Formula  Space group  Case  Method  Result
BaYGa  P4/nmm  -  r2SCAN  formation energy -0.46 eV/atom
monoclinic SrMgSn2Cl8  P2/m, no. 10  119Sn Mössbauer effect  r²SCAN+rVV10  isomer shift against CaSnO3 or SnO2 (Sn) 4.41 mm/s; quadrupole splitting (Sn) -0.11 mm/s; field gradient Vzz (Sn) 1.21 ×10²¹ V/m²; field gradient's asymmetry (Sn) 0.80